2L MoS2 (3R, AbA/BcB), under a vertical pressure of 2 GPa, sites lettered from the bottom, anions in capitals / rev-vdW-DF2 (remark: not checked against measurements) / valence-band maximum (VBM) vs. vacuum above the slab -5.590 eV / E_CBM w.r.t. the vacuum above the top surface -4.518 eV
4L-WS2 (AbA BcB CaC AcA), sites lettered from the bottom, anions in capitals / rev-vdW-DF2 with spin-orbit coupling (remark: not checked against measurements) / VBM at Γ relative to the vacuum level above -5.409 eV / fraction of the VBM state localized on layer 1 from the bottom 6 % / fraction of the VBM state localized on layer 2 from the bottom 33 % / fraction of the VBM state localized on layer 3 from the bottom 48 % / fraction of the VBM state localized on layer 4 from the bottom 14 % / energy of the conduction band bottom at 0.53 of the Γ-to-K line with the top-side vacuum level set to zero -4.419 eV
5-layer stack of BN in Ab Bc Ab Bc Ab stacking, sites lettered from the bottom, anions in capitals / HSE06 on r2SCAN+rVV10 geometries (remark: not checked against measurements) / vacuum-aligned VBM at K (upper-side vacuum) -6.621 eV / fraction of the VBM state localized on layer 1 from the bottom 47 % / fraction of the VBM state localized on layer 2 from the bottom 0.00 % / fraction of the VBM state localized on layer 3 from the bottom 5 % / fraction of the VBM state localized on layer 4 from the bottom 0.00 % / fraction of the VBM state localized on layer 5 from the bottom 47 %